Computed values

| crystal | space group | theory | result |
|---|---|---|---|
| Ba4GeP4 | P42/nmc, no. 137 | r2SCAN+rVV10 | electron density of states mass 0.91 m_e; effective density of conduction states at 300 K 2.2e+19 per cm³; distance to the next conduction band 0.40 eV; hole mass 0.97 m_e; hole density of states mass 1.5 m_e; effective density of valence states at 300 K 4.7e+19 per cm³ |
| C16H16N6O12 | P-1, no. 2 | r2SCAN+rVV10 | electron density of states mass 3.7 m_e; effective density of conduction states at 300 K 1.8e+20 per cm³; distance to the next conduction band 0.28 eV; hole density of states mass 24 m_e; effective density of valence states at 300 K 3e+21 per cm³; distance to the next valence band 0.00 eV |